DFT results

r2SCAN predicts that Hf3SnCGe3 (P3m1) (cell parameters taken from SnPb3CGe3) (remark: without LO-TO splitting) has a top zone-centre optical mode of 619 cm-1.

CHGNet 0.3.0 (machine-learned potential) predicts that CuMnN (P4/nmm) (at a pressure of 12 GPa) (remark: without LO-TO splitting) has a top zone-centre optical mode of 508 cm-1.